| Compound | Symmetry | System | Functional | Result |
|---|---|---|---|---|
| CaCdHP | R-3m | in the CaZnPH lattice | HSE | theoretical E_gap 0.99 eV |
| TiV₃W₈ | P-4m2 | - | r²SCAN | density of states N(E) averaged over approximately EF ± 0.4 eV 0.811 states/eV per atom; electron spin polarization in an energy window around EF 39.60 %; maximum local spin moment 1.259 Bohr magnetons |
| B₃CsS₅ | P1 | - | MACE-MPA-0 (machine-learned potential) | volume 24.4 Å3/atom |
| CoCu₆Pt | P4/mmm | (001)-plane biaxial strain: +2.4% | GGA-PBEsol | strain perpendicular to the (001) plane -3.860 % |
| BaLa₂Pt | R-3m | - | PET-OMat-S (machine-learned potential) | Hill-averaged shear modulus GH 6.08 GPa; Hill-averaged Young's modulus 16.19 GPa; elastic stiffness constant C11 31.23 GPa; elastic stiffness constant C12 12.99 GPa; elastic stiffness constant C13 9.23 GPa; elastic stiffness constant C33 22.17 GPa |
| Cs₃GaO₆Tl₂ | C2/m | (010)-plane biaxial strain: -0.75% | r²SCAN | theoretical smallest direct gap 1.652 eV |
| Tl₂Zr | I4₁/amd | - | GGA-PBEsol | formation energy per atom -0.08 eV per atom |
| Cd₃Pb₂Se₆Sn | P3m1 | - | M11 | theoretical smallest direct gap 4.496 eV; optical transition energy (median) 7.066 eV |
| delta′-NNb | P6₃/mmc | - | GGA-PBEsol | density of states N(E) averaged over approximately EF ± 0.2 eV 0.206 states/eV per atom; average electron speed at the Fermi level 4.704 10⁵ m/s |
| AlCoMnRh | P-43m | - | MACE-MPA-0 (machine-learned potential) | aggregate shear-wave velocity VS 3.403 km/s; Debye characteristic temperature from elastic data 481.7 K |
| CdMoN₂ | P6₃mc | -1.5% [0001] uniaxial strain | PET-MAD-S 1.6 (machine-learned potential) | volume 11.9 Å3/atom |
| Co₃FeGe | Cmcm | P = 4 GPa | HSE | net spin moment 1.60 μ_B/atom |